Computed values

substitutional Bi on the Sn site in freestanding 1T-SnSe₂ monolayer; dielectric-dependent range-separated hybrid r2SCAN (remark: the defect holds the carrier little better than the perfect sheet does; such values missed their lab check); transition level ε(2+/+) measured from the VBM -0.20 eV; transition level ε(2+/+) measured down from the CBM 2.56 eV; (+2/+1) charge transition level relative to the vacuum level -7.24 eV
N at the S site of a free-standing 2H-phase Janus WSSe monolayer; dielectric-dependent range-separated hybrid r2SCAN (remark: such values missed their lab check); transition level ε(+/0) measured from the VBM 0.26 eV; transition level ε(+/0) measured down from the CBM 2.51 eV; (+1/0) charge transition level relative to the vacuum level -5.86 eV; transition level ε(0/−) measured from the VBM 1.29 eV; transition level ε(0/−) measured down from the CBM 1.47 eV; (0/-1) charge transition level relative to the vacuum level -4.82 eV
C [Fd-3m], Al on C's site next to As on C's site, in its lowest form at each charge; DD-r2SCAN (remark: the pair may not be bound); transition level ε(2+/+) measured from the VBM 0.60 eV; pressure coefficient of the (+2/+1) transition level relative to the valence band maximum 8 meV/GPa; pressure dependence of the (+2/+1) level depth below E_C, d(E_C − E_T)/dP -3 meV/GPa
α-Al2O3 [R-3c], interstitial Mo; G0W0@r2SCAN + r2SCAN relaxation energies (remark: a lower state may be missing; less sure for a partly filled d or f shell; the host's gap may be too narrow; not converged with the cell's size; not checked against measurements); transition level ε(+/0) measured from the VBM 6.82 eV
ZnInGaO₄ [R3m], Ga-site Mg; HSE06 (remark: a lower state may be missing; a charge may not be stable; the host's gap may be too narrow; not checked against measurements); transition level ε(0/−) measured from the VBM 0.57 eV; transition level ε(0/−) measured down from the CBM 2.47 eV
ZB InP, H interstitial defect next to a missing P atom, most stable geometry for each charge state; r2SCAN; transition level ε(2+/0) measured from the VBM 0.44 eV; pressure coefficient of the (+2/0) transition level relative to the valence band maximum -86 meV/GPa; pressure dependence of the (+2/0) level depth below E_C, d(E_C − E_T)/dP 171 meV/GPa
monoclinic HfO2 [P21/c], Sn on Hf's site, net spin 1 μB at charge +1 and 0 μB at charge 0; HISS (remark: the host itself traps this carrier about as well; this method missed its lab check); transition level ε(+/0) measured from the VBM 0.67 eV; transition level ε(+/0) measured down from the CBM 5.91 eV
one N atom replacing one O atom in amorphous In-Ga-Zn oxide (In:Ga:Zn atomic ratio 5:1:6), averaged over sites; r2SCAN (remark: a learned potential made the glass; not checked against measurements, and a related check on crystals missed); transition level ε(+/−) measured from the VBM 0.74 eV
diamond-cubic Ge, substitutional I; G0W0@r2SCAN + r2SCAN relaxation energies (remark: an unsure finite-size correction; a charge may not be stable; spin-orbit coupling matters here, and is left out; not converged with the cell's size; not checked against measurements); transition level ε(2+/+) measured from the VBM 0.35 eV
alpha-Ga2O3 [R-3c], B on O's site; HSE06 (remark: a lower state may be missing; the host's gap may be too narrow); transition level ε(3+/+) measured from the VBM 4.28 eV; transition level ε(3+/+) measured down from the CBM 0.36 eV
w-AlN, Al-site C, most stable geometry for each charge state; r2SCAN (remark: not checked against measurements); transition level ε(0/−) measured from the VBM 3.46 eV; pressure coefficient of the (0/-1) transition level relative to the valence band maximum 7 meV/GPa; pressure dependence of the (0/-1) level depth below E_C, d(E_C − E_T)/dP 35 meV/GPa
zincblende Si₀.₅Ge₀.₅, vanadium interstitial defect, alloy with ordered site occupancies, energetically preferred defect structure taken separately for each charge; r2SCAN (remark: the spin is unsure; not checked against measurements); transition level ε(+/0) measured from the VBM 0.56 eV; pressure coefficient of the (+1/0) transition level relative to the valence band maximum -33 meV/GPa; pressure dependence of the (+1/0) level depth below E_C, d(E_C − E_T)/dP 16 meV/GPa
zincblende ZnSe [F4̄3m], Ru interstitial defect; r2SCAN with HSE06 band edges (remark: a lower state may be missing; less sure for a partly filled d or f shell; the host's gap may be too narrow); transition level ε(2+/+) measured from the VBM 0.91 eV; transition level ε(2+/+) measured down from the CBM 1.51 eV; transition level ε(+/0) measured from the VBM 1.50 eV; transition level ε(+/0) measured down from the CBM 0.92 eV
A-type La₂O₃, Ru interstitial defect; HSE06 (remark: a lower state may be missing; less sure for a partly filled d or f shell; r2SCAN misplaces the host's 4f levels; the host's gap may be too narrow; this method missed its lab check); transition level ε(4+/3+) measured from the VBM 1.13 eV; transition level ε(4+/3+) measured down from the CBM 4.14 eV; transition level ε(3+/2+) measured from the VBM 1.63 eV; transition level ε(3+/2+) measured down from the CBM 3.64 eV; transition level ε(2+/+) measured from the VBM 3.39 eV; transition level ε(2+/+) measured down from the CBM 1.88 eV
CuAu-I ordered InGaAs2 [P-4m2], Tc on Ga's site, net spin 1 μB at charge +1 and 0 μB at charge 0; HSE06; transition level ε(+/0) measured from the VBM 0.26 eV; transition level ε(+/0) measured down from the CBM 0.37 eV
diamond cubic Si, substitutional S, total magnetization (μB): 1 for q = +1, 0 for q = 0; r2SCAN (remark: this method missed its lab check); transition level ε(+/0) measured from the VBM 0.58 eV; transition level ε(+/0) measured down from the CBM 0.19 eV [measured: Si (Fd-3m): defect level below the conduction band 0.37 eV (for S, 300 K, donor), defect level below the conduction band 0.109 eV (for S, donor, neutral S, optical)]
wurtzite CdSe, Se-site Ge; DD-RSH-CAM (remark: spin-orbit coupling matters here, and is left out); transition level ε(4+/2+) measured from the VBM 0.65 eV; transition level ε(4+/2+) measured down from the CBM 1.45 eV; transition level ε(2+/0) measured from the VBM 1.17 eV; transition level ε(2+/0) measured down from the CBM 0.93 eV; transition level ε(0/−) measured from the VBM 1.58 eV; transition level ε(0/−) measured down from the CBM 0.52 eV
HfSiO4 [I41/amd], Ge on Hf's site; DD-RSH-CAM; transition level ε(0/2−) measured from the VBM 5.00 eV; transition level ε(0/2−) measured down from the CBM 3.86 eV
4H-SiC [P6₃mc], Fe interstitial defect, total magnetization (μB): 3 for q = +1, 2 for q = 0, metastable minimum for q = +1; DD-r2SCAN; transition level ε(+/0) measured from the VBM 1.77 eV; transition level ε(+/0) measured down from the CBM 1.73 eV
wurtzite BeO [P63mc], interstitial P; HSE06 (remark: a lower state may be missing; the host's gap may be too narrow; this method missed its lab check); transition level ε(+/0) measured from the VBM 4.26 eV; transition level ε(+/0) measured down from the CBM 5.30 eV; transition level ε(0/−) measured from the VBM 5.60 eV; transition level ε(0/−) measured down from the CBM 3.97 eV
wurtzite GaN [P6₃mc], missing Ga atom next to Ga-site Sc, total magnetization (μB): 1 for q = -2, 0 for q = -3; HISS (remark: this method missed its lab check); transition level ε(2−/3−) measured from the VBM 2.60 eV; transition level ε(2−/3−) measured down from the CBM 1.46 eV
zinc-blende GaSb [F-43m], W on Ga's site; DD-RSH-CAM (remark: an unsure finite-size correction; spin-orbit coupling matters here, and is left out; less sure for a partly filled d or f shell); transition level ε(+/0) measured from the VBM 0.37 eV; transition level ε(+/0) measured down from the CBM 0.65 eV; transition level ε(0/−) measured from the VBM 0.82 eV; transition level ε(0/−) measured down from the CBM 0.19 eV
Al atom dissolved interstitially in amorphous Al₂SiO₅, mean of per-cell minimum-energy sites; r2SCAN+rVV10 on r2SCAN geometries (remark: not checked against measurements; a learned potential made the glass); transition level ε(+/0) measured from the VBM 3.82 eV
CaF2 [Fm-3m], interstitial N; r2SCAN with HSE06 band edges (remark: a lower state may be missing; the carriers may be the host's own; a charge may not be stable; the host's gap may be too narrow); transition level ε(2+/+) measured from the VBM 1.70 eV; transition level ε(2+/+) measured down from the CBM 7.74 eV
B-Ta₂O₅, Pt interstitial defect; r2SCAN with HSE06 band edges (remark: a lower state may be missing; spin-orbit coupling matters here, and is left out; less sure for a partly filled d or f shell; an unsure finite-size correction; the host's gap is unsure); transition level ε(4+/2+) measured from the VBM 2.58 eV; transition level ε(4+/2+) measured down from the CBM 2.16 eV
rhombohedral LaAlO₃ [R3̄c], H interstitial defect next to a H interstitial defect, most stable geometry for each charge state; DD-r2SCAN (remark: not checked against measurements); transition level ε(2+/0) measured from the VBM 3.82 eV
ordered Sc₀.₁₂₅Al₀.₈₇₅N [Cm], Al-site Si, ordered alloy, Wyckoff position 4b, coordinated by 4 N at an average distance of 1.89 Å; DD-RSH-CAM (remark: a lower state may be missing; a charge may not be stable; this method missed its lab check); transition level ε(+/0) measured from the VBM 5.75 eV; transition level ε(+/0) measured down from the CBM 0.27 eV; transition level ε(0/−) measured from the VBM 5.84 eV; transition level ε(0/−) measured down from the CBM 0.18 eV
cubic ZnTe, Zn-site Ni; DD-RSH-CAM (remark: spin-orbit coupling matters here, and is left out; less sure for a partly filled d or f shell; this method missed its lab check); transition level ε(0/−) measured from the VBM 2.21 eV; transition level ε(0/−) measured down from the CBM 0.59 eV
2H-MoS₂ [P6₃/mmc], Mo-site C; r2SCAN+rVV10 with HSE06 band edges; transition level ε(0/−) measured from the VBM 0.59 eV; transition level ε(0/−) measured down from the CBM 0.89 eV
quartz (SiO₂) [P3₂21], O self-interstitial, total magnetization (μB): 0 for q = 0, 1 for q = -1; r2SCAN (remark: this method missed its lab check); transition level ε(0/−) measured from the VBM 3.09 eV; transition level ε(0/−) measured down from the CBM 3.51 eV
ordered In₀.₇₅Al₀.₂₅As [P4̄3m], Al-site Sb, ordered alloy; HSE06 (remark: spin-orbit coupling matters here, and is left out); transition level ε(2+/+) measured from the VBM 0.71 eV; transition level ε(2+/+) measured down from the CBM 0.33 eV
Cu atom dissolved interstitially in amorphous CaMgSi₂O₆, mean of per-cell minimum-energy sites; DD-PBE0 on r2SCAN geometries (remark: not checked against measurements; a learned potential made the glass); transition level ε(2+/+) measured from the VBM 3.47 eV; transition level ε(+/−) measured from the VBM 5.82 eV